DFT results

1. GaN (wurtzite), Sc content 8.33% of cation sites, stress-free, one quasi-random Ga44Sc4N48 cell, single domain: DFT (r2SCAN) (remark: the same calculation in r2SCAN+rVV10 missed its lab check) piezoelectric tensor component d33 3.7 pm/V, piezoelectric tensor component d31 -1.7 pm/V, piezoelectric tensor component d15 -3.0 pm/V, d33,f with in-plane substrate clamping, along c 2.64 pm/V
2. phosphorus-substituted Al0.67Sc0.33N in the wurtzite structure at an anion-site concentration of 4.17%, stress-free, one quasi-random Al32Sc16P2N46 cell, single domain: DFT (r2SCAN) (remark: the same calculation in r2SCAN+rVV10 missed its lab check) piezoelectric tensor component d33 13.9 pm/V, piezoelectric tensor component d31 -5.0 pm/V, piezoelectric tensor component d15 -2.4 pm/V, d33,f with in-plane substrate clamping, along c 8.78 pm/V
3. Sm-doped polar orthorhombic ZrO2 (Pca2₁) with Sm on 6.25% of cation sites and charge-compensating vacancies on 1.56% of O sites, stress-free, one quasi-random Zr30Sm2O63 cell, single domain, axis 1 the long one and 3 along the polarization as counted from fluorite: hybrid DFT (HSE06) (remark: not checked against measurements) piezoelectric tensor component d33 -1.7 pm/V, piezoelectric tensor component d31 -3.8 pm/V, piezoelectric tensor component d32 -2.7 pm/V, piezoelectric tensor component d15 -4.4 pm/V, piezoelectric tensor component d24 7.4 pm/V, d33,f with in-plane substrate clamping, along c -3.62 pm/V
4. (Mg, Si)-codoped w-AlN with Mg on 4.17% and Si on 4.17% of cation sites, stress-free, one quasi-random Al44Mg2Si2N48 cell, single domain: DFT (r2SCAN) (remark: the same calculation in r2SCAN+rVV10 missed its lab check) piezoelectric tensor component d33 5.0 pm/V, piezoelectric tensor component d31 -2.0 pm/V, piezoelectric tensor component d15 -2.5 pm/V, d33,f with in-plane substrate clamping, along c 3.85 pm/V
5. polar orthorhombic (Pca21) ZrO2 with Cr on 6.25% of the cation sites and compensating vacancies on 1.56% of the O sites, stress-free, one quasi-random Zr30Cr2O63 cell, single domain, axis 1 the long one and 3 along the polarization as counted from fluorite: r2SCAN+rVV10 (remark: not checked against measurements) piezoelectric tensor component d33 -3.4 pm/V, piezoelectric tensor component d31 -1.7 pm/V, piezoelectric tensor component d32 -2.5 pm/V, piezoelectric tensor component d15 -2.5 pm/V, piezoelectric tensor component d24 7.6 pm/V, d33,f with in-plane substrate clamping, along c -4.76 pm/V
6. silicon-doped wurtzite ZnO (2.08% of the cation sites) with 2.08% compensating cation vacancies, stress-free, one quasi-random Zn46SiO48 cell, single domain: DFT-LDA (remark: the same calculation in r2SCAN+rVV10 missed its lab check) piezoelectric tensor component d33 11.9 pm/V, piezoelectric tensor component d31 -6.1 pm/V, piezoelectric tensor component d15 -14.2 pm/V, d33,f with in-plane substrate clamping, along c 5.73 pm/V
7. ZnO (wurtzite), Ca content 4.17% of cation sites, stress-free, one quasi-random Zn46Ca2O48 cell, single domain: r2SCAN+rVV10 (remark: this method missed its lab check) piezoelectric tensor component d33 15.1 pm/V, piezoelectric tensor component d31 -7.3 pm/V, piezoelectric tensor component d15 -14.6 pm/V, d33,f with in-plane substrate clamping, along c 6.79 pm/V
8. polar orthorhombic (Pca21) HfO2 with La on 12.5% of the cation sites and W on 6.25% of the cation sites, stress-free, one quasi-random Hf26La4W2O64 cell, single domain, axis 1 the long one and 3 along the polarization as counted from fluorite: r2SCAN+rVV10 (remark: not checked against measurements) piezoelectric tensor component d33 -3.6 pm/V, piezoelectric tensor component d31 -6.7 pm/V, piezoelectric tensor component d32 -0.1 pm/V, piezoelectric tensor component d15 -4.0 pm/V, piezoelectric tensor component d24 6.4 pm/V, d33,f with in-plane substrate clamping, along c -5.42 pm/V
9. polar orthorhombic (Pca21) HfO2 with Zr on 75% of the cation sites, with the dopants filling adjacent cation planes in turn, normal to the polar phase's c axis, stress-free, Zr24Hf8O64 cell, single domain, axis 1 the long one and 3 along the polarization as counted from fluorite: r2SCAN+rVV10 (remark: not checked against measurements) piezoelectric tensor component d33 -2.5 pm/V, piezoelectric tensor component d31 -2.4 pm/V, piezoelectric tensor component d32 -2.7 pm/V, piezoelectric tensor component d15 -2.7 pm/V, piezoelectric tensor component d24 7.8 pm/V, d33,f with in-plane substrate clamping, along c -4.13 pm/V
10. ZnO (wurtzite), Mg content 4.17% of cation sites, stress-free, one quasi-random Zn46Mg2O48 cell, single domain: DFT-LDA (remark: the same calculation in r2SCAN+rVV10 missed its lab check) piezoelectric tensor component d33 11.9 pm/V, piezoelectric tensor component d31 -6.0 pm/V, piezoelectric tensor component d15 -13.9 pm/V, d33,f with in-plane substrate clamping, along c 5.65 pm/V
11. GaN (wurtzite), Y content 8.33% of cation sites, stress-free, one quasi-random Ga44Y4N48 cell, single domain: r2SCAN+rVV10 (remark: this method missed its lab check) piezoelectric tensor component d33 4.9 pm/V, piezoelectric tensor component d31 -2.3 pm/V, piezoelectric tensor component d15 -3.8 pm/V, d33,f with in-plane substrate clamping, along c 3.39 pm/V
12. Bi-doped polar orthorhombic ZrO2 (Pca2₁) with Bi on 6.25% of cation sites and charge-compensating vacancies on 1.56% of O sites, stress-free, one quasi-random Zr30Bi2O63 cell, single domain, axis 1 the long one and 3 along the polarization as counted from fluorite: DFT (r2SCAN) (remark: not checked against measurements) piezoelectric tensor component d33 -1.5 pm/V, piezoelectric tensor component d31 -4.8 pm/V, piezoelectric tensor component d32 -3.3 pm/V, piezoelectric tensor component d15 -5.0 pm/V, piezoelectric tensor component d24 8.4 pm/V, d33,f with in-plane substrate clamping, along c -3.84 pm/V